{"compound": "amorphous InGaZnO4 slab bearing 6.9 OH per square nanometer of surface", "system": "band of the Ga-O stretch of O bonded to Ga and Si (one mode per cell) at the reacting site after the step O-SiH3* + H2O → O-SiH2(OH)* + H2 (earlier: SiH3(NiPr2) binds at O-H and loses NiPr2 as HNiPr2), cell area 1.2 nm²", "method": "PBEsol", "remark": "not checked against measurements; one small patch, and a learned potential made the glass; the product may have lower forms", "IR intensity per cell from the dynamic dipole normal to the surface [km/mol]": 1.3}